Simulation summary

[GGA-PBE] Sc6InAlN8 (Pmmm), point defect C_{N} (next to 1 Al and 5 Sc), 12.5% C (remark: doubtful): net μ_spin per cell = 0.105 μ_B, largest atomic spin magnetic moment = 0.031 μ_B
[r²SCAN] Al4GeO8 (C2/m), point defect Cd_{Al} (6-fold site), 1 in 8: net μ_spin per cell = 0.999 μ_B, largest atomic spin magnetic moment = 0.260 μ_B
[GGA-PBE] LaY3O6 (P3m1), point defect Zr_{Y} (site 1 of 3), 1 in 12 (remark: doubtful: the moment doesn't fit the electron count, so bands are partly filled on this k-mesh): net μ_spin per cell = 0.823 μ_B, largest atomic spin magnetic moment = 0.196 μ_B
[PBE0] carbon (C) (R-3m), point defect Ga_{C}, under +0.5% of biaxial strain in the (111) plane, 1 in 32 (remark: doubtful): net μ_spin per cell = 0.250 μ_B, largest atomic spin magnetic moment = 0.038 μ_B
[GGA-PBEsol] chalcopyrite ZnGeP2 (I-42d), neutral P vacancy, 32-atom cell (remark: doubtful: the moment doesn't fit the electron count, so bands are partly filled on this k-mesh): net μ_spin per cell = 0.560 μ_B, largest atomic spin magnetic moment = 0.039 μ_B
[LAK] MnO (R-3m), Cl substituting for O, 1 in 14 (remark: doubtful): net μ_spin per cell = 0.002 μ_B, largest atomic spin magnetic moment = 4.459 μ_B
[r²SCAN] LaSi2TaO8 (I-4m2), point defect Sb_{Si} (site 1 of 2), 25% Sb (remark: doubtful: the moment doesn't fit the electron count, so bands are partly filled on this k-mesh): net μ_spin per cell = 0.778 μ_B, largest atomic spin magnetic moment = 0.174 μ_B
[DFT-LDA] WMoS2Se2 (P3m1), point defect Fe_{Mo}, 1 in 4: net μ_spin per cell = 2 μ_B, largest atomic spin magnetic moment = 1.743 μ_B
[rSCAN] potassium tetrafluoroaurate (KAuF4) (I4/mcm), point defect Se_{F}, 1 in 16: net μ_spin per cell = 1 μ_B, largest atomic spin magnetic moment = 0.526 μ_B
[r2SCAN+rVV10] In3ScAl2N6 (P31m), point defect Hg_{In}, 1 in 9: net μ_spin per cell = 1 μ_B, largest atomic spin magnetic moment = 0.204 μ_B
[DFT-LDA] InGaSe2, point defect Cd_{In} in a sheet, 1 in 9 (remark: doubtful: a missing or small moment may come from starting with too little spin, or none): net μ_spin per cell = 0.000 μ_B, largest atomic spin magnetic moment = 0.000 μ_B
[mBJ] gallium trifluoride (GaF3) (R-3c), point defect S_{F}, 16.7% S: net μ_spin per cell = 1 μ_B, largest atomic spin magnetic moment = 0.709 μ_B
[GGA-PBE] Ba3SrH6N2Se12 (P-6), P substituting for Se (2-fold site), 1 in 12: net μ_spin per cell = 1 μ_B, largest atomic spin magnetic moment = 0.145 μ_B
[GGA-PBEsol] zinc-blende AlP (F-43m), neutral Al interstitial, 32-atom cell (remark: doubtful: the moment doesn't fit the electron count, so bands are partly filled on this k-mesh): net μ_spin per cell = 0.775 μ_B, largest atomic spin magnetic moment = 0.014 μ_B
[GGA-PBE] GeSi5N8 (I-4), Al substituting for Si (site 2 of 2), 1 in 10: net μ_spin per cell = 1 μ_B, largest atomic spin magnetic moment = 0.034 μ_B
[PBE+D3] Ba2OI2 (Ibam), point defect V_{O}[0], 30-atom cell: net μ_spin per cell = 0.000 μ_B, largest atomic spin magnetic moment = 0.000 μ_B
[GGA-PBE] HfTi2GeO8 (P2/m), F substituting for O (next to 1 Ge and 2 Ti), 1 in 16 (remark: doubtful: the moment doesn't fit the electron count, so bands are partly filled on this k-mesh): net μ_spin per cell = 0.784 μ_B, largest atomic spin magnetic moment = 0.210 μ_B
[DFT-LDA] Mo4Se7Te (P3m1), neutral Te-on-Mo antisite (site 4 of 4), 48-atom cell: net μ_spin per cell = 0.089 μ_B, largest atomic spin magnetic moment = 0.027 μ_B
[GGA-PBEsol] Na4SeSO8 (F222), point defect N_{O} (4-fold site), 1 in 16: net μ_spin per cell = 1 μ_B, largest atomic spin magnetic moment = 0.510 μ_B
[DFT-LDA] Bi3SbS2Te4 (Cm), neutral Te-on-Bi antisite (site 1 of 3), 30-atom cell (remark: doubtful): net μ_spin per cell = 0.333 μ_B, largest atomic spin magnetic moment = 0.102 μ_B
[GGA-PBE] Al3PAs2 (P3m1), point defect V_{P}[0], 24-atom cell (remark: doubtful: the moment doesn't fit the electron count, so bands are partly filled on this k-mesh): net μ_spin per cell = 0.778 μ_B, largest atomic spin magnetic moment = 0.048 μ_B
[DFT-LDA] Bi3SbSe3Te3 (P1), point defect Ti_{Bi} (site 1 of 3), 1 in 9 (remark: doubtful: the moment doesn't fit the electron count, so bands are partly filled on this k-mesh): net μ_spin per cell = 0.700 μ_B, largest atomic spin magnetic moment = 0.652 μ_B
[r²SCAN] MgScGaSnN4 (Pm), point defect C_{N} (next to 1 Ga, 2 Mg and 1 Sn), under +3.6% of biaxial strain in the (100) plane (on the ordered crystal's own axes), 1 in 16: net μ_spin per cell = 1 μ_B, largest atomic spin magnetic moment = 0.443 μ_B
[GGA-PBEsol] InAlN2 (P3m1), point defect V_{Al}[0], 36-atom cell (remark: doubtful: the moment doesn't fit the electron count, so bands are partly filled on this k-mesh): net μ_spin per cell = 2.823 μ_B, largest atomic spin magnetic moment = 0.411 μ_B